Computed values

## PbFCl-type NdSF (001) deposited on cubic FeSi (100)
r2SCAN+rVV10 with HSE06 band edges results
remark: 4f levels left out
band offset VBM(NdSF) − VBM(FeSi): -1.34 eV
band offset CBM(NdSF) − CBM(FeSi): -0.74 eV

## monoclinic V₂O₅ (001) deposited on orthorhombic MoO₃ (100)
r2SCAN+rVV10 with HSE06 band edges results
band offset VBM(V₂O₅) − VBM(MoO₃): -0.29 eV
band offset CBM(V₂O₅) − CBM(MoO₃): -0.66 eV

## pyroxene-type BiGaO₃ (010) deposited on rhombohedral MgB₉N (0001)
r2SCAN+rVV10 with HSE06 band edges results
band offset VBM(BiGaO₃) − VBM(MgB₉N): -1.61 eV
band offset CBM(BiGaO₃) − CBM(MgB₉N): -1.03 eV

## cubic CdS (110) deposited on tetragonal AlInAs₂ (100) [zincblende (110)]
r2SCAN+rVV10 results
remark: not checked against measurements
band offset VBM(CdS) − VBM(AlInAs₂): -1.21 eV
band offset CBM(CdS) − CBM(AlInAs₂): -0.83 eV